Calculated properties

Calculations on Cd substituting for Ga in BaLaGaO4 in P212121 (1 in 4) with PBE yield a total magnetic moment per cell of 0.999 Bohr magnetons and a maximum spin magnetic moment on a single atom of 0.219 Bohr magnetons. Calculations on a neutral Al vacancy in Mg3Al2N4 in C2/c (36-atom cell) with PBEsol yield a total magnetic moment per cell of 2.924 Bohr magnetons and a maximum spin magnetic moment on a single atom of 0.284 Bohr magnetons. Calculations on a neutral zirconium vacancy (V$_{Zr}$) in orthorhombic ordered Hf$_{0.5}$Zr$_{0.5}$O$_2$ in Pban (24 atoms/cell) with PBE yield a total magnetic moment per cell of 4 Bohr magnetons and a maximum spin magnetic moment on a single atom of 0.570 Bohr magnetons. With PBEsol, we obtain for O substituting for F in MgF2 in P3121 (5.56% O) a total magnetic moment per cell of 1 Bohr magnetons and a maximum spin magnetic moment on a single atom of 0.786 Bohr magnetons. With rVV10, we obtain for an antimony substitutional on tellurium (Sb$_{Te}$) (site 2 of 4) in trigonal ordered W$_{0.25}$Mo$_{0.75}$SeTe in P3m1 (1/12 substitution) (remark: doubtful) a total magnetic moment per cell of 0.484 Bohr magnetons and a maximum spin magnetic moment on a single atom of 0.057 Bohr magnetons. With PBE, we obtain for the neutral oxygen self-interstitial (O$_{i}$) in tetragonal WO$_3$ (tungsten(VI) oxide) in P$\bar{4}$2$_1$m (32 atoms/cell) a total magnetic moment per cell of 2 Bohr magnetons and a maximum spin magnetic moment on a single atom of 1.743 Bohr magnetons. Calculations on Br substituting for S (site 5 of 6) in Mo4S6SeTe in Pm (1 in 12) with LDA (remark: doubtful) yield a total magnetic moment per cell of 0.000 Bohr magnetons and a maximum spin magnetic moment on a single atom of 0.000 Bohr magnetons. Calculations on N substituting for O (next to 3 Mg and 1 Zn) in MgZnO2 in P3m1 (under +0.8% of biaxial strain in the (0001) plane, 16.7% N) with rSCAN yield a total magnetic moment per cell of 1 Bohr magnetons and a maximum spin magnetic moment on a single atom of 0.236 Bohr magnetons.